rev-vdW-DF2 run on solid-state Pb(C₄H₁₀NS)₂ (C₄H₁₀NS ≡ CN(C)CC[S-] in SMILES), crystallizing as discrete molecules in P212121, with Z = 4 for the primitive cell finished: ⟨Pb–S⟩ = 2.691 angstrom, ⟨Pb–N⟩ = 2.633 angstrom, closest intermolecular S···H contact = 2.78 angstrom, closest intermolecular H···H contact = 2.17 angstrom, closest intermolecular C···H contact = 2.82 angstrom, closest intermolecular Pb···S contact = 3.89 angstrom